Simulation summary

Crystal & Case & Functional & Remark & Passivation reaction energy (negative if exothermic) exchanging atoms with α-rhombohedral B and Si (Fermi level at mid-gap of Si0.75Ge0.25) [eV] \\
\hline
Si dangling bond (backed by two Si and one Ge) with B in place of the Si near the interface of HfO2/SiO2 on Si0.75Ge0.25(001) strained to Si & depth 0.5 Å in Si$_{0.75}$Ge$_{0.25}$ from interface 1, upper Si$_{0.75}$Ge$_{0.25}$(001)/SiO$_2$ interface & HSE06 & one site in one model; not checked against measurements & 0.74 \\